Calculated properties

Within rev-vdW-DF2, Al(CH3)3 on N(CH3)2-precovered Mo(321) (3.6 N(CH3)2/nm²) (1.11 nm² cell) (remark: the layer rearranges into a higher form than its reference, and a lower one may exist; an adsorbed state may be short-lived; it may split as it lands) is found to have a net Bader charge on the adsorbate of -0.35 e, a work function change on adsorption of 0.06 eV and a highest harmonic wavenumber of the adsorbate of 3060 cm-1.
Ir(hfac)(CO)2 adsorbed on Ir(211) precovered with 7.7 CO per nm² (1.82 nm² cell, hfac: hexafluoroacetylacetonate) was studied in rev-vdW-DF2 (remark: it may split as it lands), where its net Bader charge on the adsorbate equals -0.66 e, its work function change on adsorption equals 0.05 eV and its highest harmonic wavenumber of the adsorbate equals 3065 cm-1.
OOH adsorbed on Ru(0001) precovered with 2.9 CH2CHCH2 per nm² (1.02 nm² cell) was studied in rev-vdW-DF2 (remark: an adsorbed state may be short-lived), where its net Bader charge on the adsorbate equals -0.62 e, its work function change on adsorption equals -0.16 eV and its highest harmonic wavenumber of the adsorbate equals 3600 cm-1.
(CH3)2NNH2 adsorbed on Rh(111) precovered with 6.0 Cl per nm² (1.01 nm² cell) was studied in rev-vdW-DF2, where its net Bader charge on the adsorbate equals 0.36 e, its work function change on adsorption equals -0.68 eV and its highest harmonic wavenumber of the adsorbate equals 3339 cm-1.